Computed values

compound  symmetry  case  method  remark  result
NaAu2CdGe2  Imm2  (100) slab, 6.4-Å-thick slab  DFT-PBE  -  specific surface energy 0.5 J/m^2
indium(II) telluride (InTe)  R3m  two-dimensional crystal, 1-layer  PBE+D3  doubtful  CBM effective mass 0.14 mₑ
WSSe  P-3m1  two-dimensional crystal, 3L  PBE+D3(BJ)  doubtful  ionization potential (IP) 5.2 eV
InGa2N3  Cmc2_1  -  SevenNet-l3i5+D3(BJ) (machine-learned potential)  -  volume 13 Å3/atom
Ga4AlSb5  R3m  (11-20) slab, 8.8-Å-thick slab  DFT-PBE  -  ionization potential (IP) 4.6 eV
Mo4Se3STe4  -  two-dimensional crystal  PBE+SOC  doubtful  conduction band minimum below the vacuum level 3.5 eV
BeCdZnSe3  P3m1  (11-20) slab, 5.9-Å-thick slab  DFT-PBEsol  -  conduction band minimum below the vacuum level 3.9 eV
YCo3NiB  P6/mmm  -  SevenNet-l3i5 (machine-learned potential)  -  θ_D^el 392.7 K